Simulation summary

LDA run on AlB2-type niobium diboride (space group P6/mmm, no. 191), titanium on the niobium site (TiNb), 1 in every 8 substituted finished: near-Fermi-level density of states (DOS, window half-width ≈ 0.4 eV) = 0.324 states/eV per atom